First-principles data

Compound	Case	Theory	Remark	Result
reaction chd* → cyclo[CH2CHCHCHCHCH]* + H* on Mo(110) precovered with 2.9 (CH3)3CN per nm²	1.75 nm² cell, chd: 1,3-cyclohexadiene	r2SCAN+rVV10//rev-vdW-DF2	the same calculation in rev-vdW-DF2 missed its lab check on clean surfaces' barriers	E_a from the adsorbed reactant 0.35 eV
the reaction CCCHCC* → CCHCC* + C* on Al/Ru-terminated RuAl(110)	-	r2SCAN+rVV10//rev-vdW-DF2	the same calculation in rev-vdW-DF2 missed its lab check; the slab's lower magnetic state isn't used	E_a from the adsorbed reactant 1.70 eV
reaction Ir(MeCp)(cod)* → Ir(cyclo[CCH2CH2CHCHCH2CH2CH])(MeCp)* + H* on Ir(211) precovered with 7.7 NH per nm²	1.82 nm² cell, cod: 1,5-cyclooctadiene	RPBE//rev-vdW-DF2	DFT didn't follow the whole path; the reactant is unbound in this method, so this means little	E_a from the adsorbed reactant 3.78 eV
fragmentation of surface-bound Ni(cyclo[CCHCHCHCH]) into Ni and cyclo[CCHCHCHCH] adsorbates on aluminum-terminated Ni2Al3(10-11)	-	rev-vdW-DF2	this method missed its lab check; the saddle is mainly another motion than the bond's breaking	E_a from the adsorbed reactant 1.46 eV
the reaction CH3CHCH2N(CH3)CH3* → CH3CHCH2* + N(CH3)2* on Al/Cu-terminated θ-CuAl2(101)	-	rev-vdW-DF2	this method missed its lab check	E_a from the adsorbed reactant 1.13 eV
the reaction SiHCl3* → SiHCl2* + Cl* on Si-terminated PtSi(011) (axes b < a < c) precovered with 6.3 Cl per nm²	1.58 nm² cell	RPBE//rev-vdW-DF2	the barrier may be too high, as the path starts above the reactants' lowest state; the surface itself rearranges; the reactant is unbound in this method, so this means little	E_a from the adsorbed reactant 3.36 eV
decomposition of adsorbed CoH(PF3)3 to adsorbed CoH(PF3)2 and adsorbed PF3 on Co/Si-terminated CoSi2(110)	-	RPBE//rev-vdW-DF2	-	E_a from the adsorbed reactant 0.65 eV
splitting of CHCHCCHCHCHCCH* into co-products CHCCHCHCHCCH* and CH* on the (100) face of rhodium	-	rev-vdW-DF2	this method missed its lab check	E_a from the adsorbed reactant 1.14 eV
H abstraction from adsorbed SiH2OC(CH3)(CHC(CH3)(O)), giving SiHOC(CH3)(CHC(CH3)(O))* + H*, on Pt(111)	-	optB88-vdW//rev-vdW-DF2	the same calculation in rev-vdW-DF2 missed its lab check; the saddle is mainly another motion than the bond's breaking	E_a from the adsorbed reactant 0.14 eV
reaction Al(C2H5)2(Cp)* → Al(C2H5)(Cp)* + C2H5* on Al/Cu-terminated η2-CuAl(001) (axes b < c < a)	-	optB88-vdW//rev-vdW-DF2	the same calculation in rev-vdW-DF2 missed its lab check; an adsorbate's ring lies on the surface, and has nearly left its metal	E_a from the adsorbed reactant 0.25 eV
the reaction SiH2Cl2* → SiH2Cl* + Cl* on Co/Si-terminated CoSi(100) precovered with 1.3 iPr-amd per nm²	1.56 nm² cell, iPr-amd: N,N'-diisopropylacetamidinate	rev-vdW-DF2	this method missed its lab check on clean surfaces' barriers; it may split as it lands; the barrier may be too high, as the path starts above the reactants' lowest state	E_a from the adsorbed reactant 0.59 eV
reaction SiN(C(CH3)(NCH3))(CH3)* → Me-amd* + Si* on Ni/Si-terminated NiSi(010) (axes b < a < c)	Me-amd: N,N'-dimethylacetamidinate	r2SCAN+rVV10//rev-vdW-DF2	the same calculation in rev-vdW-DF2 missed its lab check	E_a from the adsorbed reactant 0.43 eV
reaction CHCC* → CH* + C2* on Al-terminated D0₂₃-ZrAl3(110)	-	rev-vdW-DF2	this method missed its lab check	E_a from the adsorbed reactant 1.51 eV
surface decomposition of MoOI* to MoO* + I* on the Si termination of Mo5Si3(110)	-	r2SCAN+rVV10//rev-vdW-DF2	the same calculation in rev-vdW-DF2 missed its lab check	E_a from the adsorbed reactant 1.74 eV
CH3CH(CH3)OH* → CH3C(CH3)OH* + H* on Ru(0001) with 1.3 hfac ligands per nm² preadsorbed	1.59 nm² cell, hfac: hexafluoroacetylacetonate	r2SCAN+rVV10//rev-vdW-DF2	the same calculation in rev-vdW-DF2 missed its lab check on clean surfaces' barriers	E_a from the adsorbed reactant 0.85 eV
Si3H8* → SiH3SiHSiH3* + H* on Si-terminated NiSi2(111) with 15.6 Si/nm² preadsorbed	1.15 nm² cell	optB88-vdW//rev-vdW-DF2	the same calculation in rev-vdW-DF2 missed its lab check on clean surfaces' barriers	E_a from the adsorbed reactant 0.73 eV; apparent activation barrier, referenced to the gas-phase reactant 0.19 eV